the fcc Rh(111) / fcc Ir(111) junction, the lowest in energy of 3 small samples, listed from the bottom up, strained by up to 0.6%, close-packed rows parallel, with about 50% of the atoms exchanged at random between the two interfacial planes; r2SCAN + Landauer transport (remark: this method missed its lab check on sharp joins of pure metals; the mixing is imposed, and needn't be stable; it has moments that may be an artifact); RA 0.0760 fΩ m²; average reflection probability R for electrons incident from the lower Rh side 19.4 %; mean probability of electron backscattering into the upper Ir for incidence from that side 7.55 %; Landauer–Büttiker conductance per unit area 1.770 ×10¹⁵ S/m²
cubic Rh in Fm-3m, cubic, substitutional iodine impurity (I_Rh); PBEsol + defect scattering theory; residual resistivity per atomic percent in the dilute limit 4.47 μΩ cm per at.%
amorphous InGaZnO4 generated with a cooling rate of 270 K/ps, Zn atom (bonded to 3 O at 1.84 to 1.97 Å), defect-free, quenched sample 3; LAK on r2SCAN geometries (remark: such values missed their lab check; a learned potential made the glass); ⁶⁷Zn NMR quadrupolar coupling parameter C_Q 48.3 MHz
wurtzite-structure ZnO with 8.33% of its cation sites occupied by Mn, stress-free, one quasi-random Zn44Mn4O48 cell; HSE06 (remark: not checked against measurements); a lattice parameter 3.261 Å; unit-cell edge c 5.235 Å
β-Si3N4(0001) slab terminated by 6.0 NH2 and 6.0 NH per square nanometer of surface, Hf atom (in C4H14HfN3; bonded to 3 N, and to 2 N of the surface) of the adsorbed product of the step N-Hf(NMe2)3* + NH3 → N-Hf(NH2)(NMe2)2* + HNMe2 (earlier: Hf(NMe2)4 binds at N-H and loses NMe2 as HNMe2), coverage 0.67 per nm²; HSE06 ΔSCF on r2SCAN+rVV10 geometries (remark: not checked against measurements; the product may have lower forms; less sure for a transition metal in a compound); shift of the Hf 4f7/2 core-electron binding energy (CEBE) from that of Hf bonded to 4 N in an isolated Hf(NMe2)4 molecule -1.14 eV
Na_W substitutional defect in amorphous W4N, mean over sites; r2SCAN (remark: a learned potential made the glass); net Bader charge of Na 0.72 e; Bader atomic volume of Na 6.5 Å3; magnetic moment of the sodium atom, m(Na) 0.0 μB; d_min(Na–X), X = any neighbouring atom 2.41 Å
otherwise H-covered Si(110), reaction Br* + H* → HBr(g) (recombinative desorption) at two bonded surface atoms (Si-Br and Si-H), 1.25 nm² cell; HSE06-D3(BJ)//r2SCAN+rVV10 with a ωB97M-V cluster correction (remark: r2SCAN+rVV10 missed its lab check on barriers; the saddle may be that of another motion); Ea 3.02 eV; barrier for the back reaction of the adsorbed products -0.04 eV; overall barrier height, largest energy difference between any state and a later, higher one, counting desorption 3.22 eV
AlN(10-10), with one NH2 on each top Al and one H on each top N, reaction N-H* + Hf(NEtMe)4 → N-Hf(NEtMe)3* + HNEtMe (first ligand exchange), 0.93 nm² cell; ωB97M-V//r2SCAN+rVV10 (remark: r2SCAN+rVV10 missed its lab check on barriers; crowded by its periodic images); activation energy from the adsorbed state 0.85 eV; ΔETS with reactants at infinite separation as reference -0.52 eV; barrier for the back reaction of the adsorbed products 0.56 eV; overall barrier height, largest energy difference between any state and a later, higher one, counting desorption 0.85 eV
otherwise clean GaAs(110), reaction AsH3(g) + CH3* → AsH2* + CH4(g) (exchange with a surface group; the molecule's H atom bonds to the surface group's C atom, and the rest of the molecule stays on the surface) at a surface Ga atom, a neighbouring As bears H, 1.35 nm² cell; transition-state theory on RPBE//r2SCAN+rVV10 (remark: not checked against measurements; the barrier may be largely the molecule's release from another site); log10 r (r in s⁻¹ per free site), from the gas phase at 1 Torr and 400 °C -10.7; log10 r (r in s⁻¹ per free site), from the gas phase at 1 Torr and 550 °C -8.4; log10 r (r in s⁻¹ per free site), from the gas phase at 1 Torr and 700 °C -6.7
the gas-phase dissociative ionization e⁻ + IrCl → Ir + Cl⁺ + 2 e⁻; B2GP-PLYP-D3(BJ)//ωB97X-D3(BJ) (remark: not checked against measurements); thermodynamic threshold energy at 0 K 16.35 eV
the reaction CH2OH* → HCHO* + H* on Si-terminated PtSi(011) (axes b < a < c); rev-vdW-DF2 (remark: this method missed its lab check); ETS − EIS, with the adsorbed reactant as initial state 0.83 eV
Ga dangling bond back-bonded to three N atoms near the Al2O3/Al0.25Ga0.75N(0001) interface, 0.9 Å into the Al0.25Ga0.75N from interface 1, the Ga face, (0001), of Al0.25Ga0.75N against Al2O3, total charge 0, reaction: Ga• + NH3 → Ga-NH2 + H; HSE06 + transition-state theory with a kT/h prefactor (remark: one path at one site in one model; the released atom ends up bonded, not free; not checked against measurements); zero-point-corrected log10 of the reverse reaction rate in s⁻¹ at 125 °C 7.9; zero-point-corrected log10 of the reverse reaction rate in s⁻¹ at 400 °C 10.2
gaseous MgO, name: magnesium monoxide; binary-encounter-Bethe (BEB) theory on Hartree-Fock orbitals with an ωB97M-V threshold (remark: not checked against measurements; spin-contaminated); peak value of the total electron ionisation cross-section Q_ion 4.46 Å²; electron energy at the ionization cross section maximum 60 eV
amorphous In-Zn oxide (In:Zn = 1:1), O atom (bonded to 3 In and 1 Zn at 2.11 to 2.30 Å), defect-free, quenched sample 2; r2SCAN (remark: such values missed their lab check; a learned potential made the glass); ¹⁷O quadrupole coupling C_Q (eQV_zz/h) 2.61 MHz; electric field gradient asymmetry parameter 0.84
substitutional Au on the Se site in freestanding 1T-PtSe2 monolayer; rev-vdW-DF2 (remark: such values missed their lab check); (+1/0) donor level above the valence band 0.72 eV; (+1/0) donor level below the conduction band 0.58 eV; (+1/0) charge transition level relative to the vacuum level -5.14 eV; (0/-1) acceptor level above the valence band 1.45 eV; (0/-1) acceptor level below the conduction band -0.15 eV; (0/-1) charge transition level relative to the vacuum level -4.41 eV
reaction MoOCl4(g) + 2 H2O(g) → Mo(s) + 3/2 O2(g) + 4 HCl(g); ωB97M(2) with measured sublimation enthalpies (remark: the same calculation in ωB97M-V missed its lab check); change in enthalpy on reaction, ΔH, at 298 K 6.97 eV
OH-terminated SiO2(101) (α-cristobalite, single silanols, 4.9 OH nm⁻²), etch step (*O)3Si(OCH3) + HF(g) → (*O)2SiF(OCH3) + *OH (HF breaking the Si-O back bond), 1.63 nm² cell; r2SCAN+rVV10; Δμ⊥ per cell (initial surface → adsorbed products, outward positive) 0.17 e Å
splitting of surface-bound C2H6 into 2 surface-bound CH3 fragments on silicon-terminated NbSi2(10-12); RPBE//rev-vdW-DF2 (remark: not checked against measurements); surface reaction energy ΔE, each adsorbate in its own cell -0.25 eV
α-Al2O3 in R-3c, rhombohedral, tungsten interstitial (W_i), charge 0, atom: Al with 6 O at 1.82 to 2.21 Å and 1 W at 2.24 Å, 2.2 Å from the defect; r2SCAN; Al Bader charge q (ground state) 2.41 e; Al Bader charge variation ΔQ with respect to the perfect lattice -0.10 e
gallium zinc oxide (amorphous, 1 Ga per 1 Zn), O atom (neighbours Ga at 1.87 Å (which has 4 O), Ga at 1.89 Å (3 O), Zn at 1.94 Å (4 O); 3.09 Å from the defect) at an O vacancy (charge +1; the missing O was bonded to 2 Ga and 1 Zn; nearest metals Ga at 1.8 Å, Zn at 2.5 Å, Ga at 2.7 Å, Zn at 3.6 Å and Ga at 3.7 Å); r2SCAN (remark: not checked against measurements; a learned potential made the glass; this form is never the stable one in HSE06); isotropic ¹⁷O hyperfine constant a_iso -74.2 MHz; smallest-magnitude principal value of the ¹⁷O hyperfine tensor -65.0 MHz; ¹⁷O hyperfine principal value (intermediate in magnitude) -65.2 MHz; principal ¹⁷O HFCC (largest in magnitude) -92.5 MHz
c-In2O3, indium-site scandium (Sc_In), charge +1, spin 1/2, on the In site with 6 O at a mean 2.19 Å, about C1 symmetry, nucleus: O with 3 In at 2.10 to 2.28 Å and 1 Sc at 2.17 Å, 2.67 Å from the atom with the most spin; HSE06; ¹⁷O isotropic hyperfine coupling constant -10.4 MHz; uniaxial hyperfine constant b of the oxygen-17 nucleus (A∥ = a + 2b) -20.4 MHz; ¹⁷O CQ -3.85 MHz; asymmetry parameter η 0.47; ∫(ρ↑ − ρ↓) dV over the atom's Voronoi cell 0.118 electrons; net s-electron spin within the atom's projector augmented-wave sphere 0.002 electrons
bilayer of MoSSe (Se-Mo-S from the bottom) on MoSe2 midway between AbA BcB and AbA CaC stacking, sites lettered from the bottom, anions in capitals, strained to a common lattice; LDA (remark: not checked against measurements); total energy relative to the AbA BcB configuration 18.19 meV per unit cell; interlayer distance between facing atomic planes 3.218 Å; potential step (top vacuum minus bottom vacuum) -712.5 mV
clean (0001) surface of ruthenium, N atom (bonded to H, and to 3 Ru of the surface) of intact adsorbed NH, coverage 0.99 per nm²; PBEsol ΔSCF on r2SCAN+rVV10 geometries (remark: not checked against measurements); ΔEB(N 1s) relative to N bound to 3 H in NH3(g), with the adsorbate-free work function φ added to the Fermi-referenced EB -2.47 eV
the gas-phase dissociative electron attachment e⁻ + SeMe(SiH3) → SeMe⁻ + SiH3; r2SCAN-D4//ωB97X-D3(BJ) (remark: not checked against measurements); thermodynamic threshold energy at 0 K 1.33 eV